Simulation summary

With RPBE//r²SCAN+rVV10, we obtain for the etch step (*O)3Si(OH) + HF(g) + HF(g) → (*O)2SiF(OH) + *OH + HF(g) (HF breaking the Si-O back bond, with a second HF as the proton's relay) on amorphous SiO2 with 4.1 OH per nm² (at a site where one Si atom starts bonded to O at 1.60, O at 1.63, O at 1.64, O at 1.64 Å, 1.45 nm² cell) (remark: r2SCAN+rVV10 missed its lab check on barriers; one patch of a glass that a learned potential made; one site of one small amorphous model; the surface is metastable, as it has a lower form) an intrinsic barrier from the adsorbed state of 0.95 eV, a TS energy relative to separated reactants of 0.64 eV and a reverse barrier from the adsorbed products of 1.22 eV.